Simulation summary

With DD-r²SCAN + one-dimensional multiphonon theory with HSE06 coupling, we obtain for Si_Ga-Va_O in InGaZnO4 [P2/m, No. 10] (cation-ordered structure, O site coordinated by 2 Ga + 2 Zn, average distance 1.99 Å, total magnetic moment 1 μB for q = +2 and 0 μB for q = +1, metastable configuration for q = +2) (remark: one charge is never the lowest (negative U); the pair isn't bound at some charges; other routes probably dominate; depends on where the coupling is taken; such values missed their lab check badly, and real capture can be far faster) a direct NMP hole capture cross section, 300 K, charge state +1 of 3.7e-22 cm².
Calculations on an O atom (bonded to 1 In, 1 Ga and 2 Zn; 2.70 Å from the defect) at interstitial H (charge -1; as a hydroxyl; nearest metals Zn at 2.1 Å, Zn at 2.3 Å, Ga at 2.3 Å, In at 2.7 Å and In at 3.0 Å) in amorphous In-Ga-Zn oxide (In:Ga:Zn = 2:1:1) with r2SCAN (remark: such values missed their lab check; a learned potential made the glass; it may ionize in a larger cell; metals trap two of the electrons, and in HSE06 such forms are almost never as stable as charge +1; the sign means little, as η is near 1) yield a ¹⁷O quadrupole coupling constant (C_Q) of 2.77 MHz and an asymmetry parameter η of the electric field gradient tensor of 0.90.
Calculations on CoCp(CO)2 adsorbed on bare C54-TiSi2(001) (coverage 0.64 per nm², reacted: split into CoC5H5 (on Si and Ti), CO (on Ti) and CO (on Si and Ti), 2 Co-C bonds opened) with r²SCAN+rVV10 (remark: not checked against measurements; the thin slab distorts; the surface is metastable, as it has a lower form; other products may be lower) yield an adsorption energy with surface reaction, referenced to the gas-phase molecule (exothermic negative) of -3.56 eV.
With rev-vdW-DF2, we obtain for the Cu(111) surface reaction iPr-MeAMD(ad) + NH3(ad) → H(iPr-MeAMD)(ad) + NH2(ad) (HiPr-amd: N,N'-diisopropylacetamidine, iPr-amd: N,N'-diisopropylacetamidinate) a dTS(N-H), breaking bond of 1.51 angstrom, a dTS(N-H), forming bond of 1.15 angstrom, an abs(ν_imag) at the TS, rigid slab of 203 cm^-1, a transition-state net Bader charge of the adsorbate of -0.41 e and a ZPVE correction to the forward barrier height of -0.09 eV.